Calculated properties

crystal  space group  functional  electron effective mass m* [mₑ]
monoclinic Sb6S4Te5  C2/m, No. 12  DFT-LDA  0.19
trigonal TlCdAsBr6  P312, No. 149  DFT-LDA  1.26